Simulation summary

* LaAlN$_2$ in I$\bar{4}$2d, #122: r2SCAN+rVV10 volume 14.0 Å³ per atom
* NaMnCl$_3$ in R$\bar{3}$, #148: r2SCAN+U+rVV10 mass density 2.67 g/cm³, energy above the lowest-energy combination of other phases 4 meV atom⁻¹; vs experiment: density 2.62 g/cm³ (ilmenite type, 293 K, immersion in toluene)
* Mn$_2$FeIrAs$_2$ in P$\bar{4}$m2, #115: DFT-r2SCAN mass density 9.16 g/cm³, atomization energy per atom 4.26 eV/atom, electronic density of states at the Fermi level N(E$_F$) 0.32 per eV per atom
* LiAgIn$_2$Te$_4$ in I$\bar{4}$, #82: DFT-r2SCAN mass density 5.26 g/cm³, energy above the lowest-energy combination of other phases 0 meV atom⁻¹, atomization energy per atom 2.87 eV/atom
* Ti$_4$Co$_9$Be$_5$ in P$\bar{3}$m1, #164: DFT-r2SCAN volume 10.4 Å³ per atom
* Mg$_3$MnS$_4$ in P$\bar{4}$3m, #215: r2SCAN+rVV10 mass density 2.39 g/cm³, energy above the lowest-energy combination of other phases 56 meV atom⁻¹, atomization energy per atom 4.15 eV/atom
* Hf$_3$Te$_2$ in I4/mmm, #139: r2SCAN+D4 mass density 10.43 g/cm³, energy above the lowest-energy combination of other phases -35 meV atom⁻¹, electronic density of states at the Fermi level N(E$_F$) 0.37 per eV per atom
* RbOH·2H$_2$O in Pmm2, #25: r2SCAN+rVV10 mass density 2.76 g/cm³, energy above the lowest-energy combination of other phases 52 meV atom⁻¹, atomization energy per atom 3.55 eV/atom
* Lu$_2$CI$_2$ in R$\bar{3}$m, #166: rev-vdW-DF2 mass density 8.13 g/cm³, energy above the lowest-energy combination of other phases -41 meV atom⁻¹
* V2O5 in P21/m: r2SCAN+rVV10 formation energy per atom -2.46 eV/atom; vs experiment: V2O5 (Pmmn): formation enthalpy -1600 kJ/mol (298 K)
* CsLi2Au2 in I4/mmm: DFT-PBE formation energy per atom -0.32 eV/atom
* LiAgF$_5$ in P4/n, #85: DFT-r2SCAN volume 12.7 Å³ per atom